r2SCAN+rVV10 run on Cs2K2CdP2 [R-3m], element: K finished: minimum r2SCAN+vdW frequency of the Γ-point optical and cell-doubling zone-boundary phonons = 18 1/cm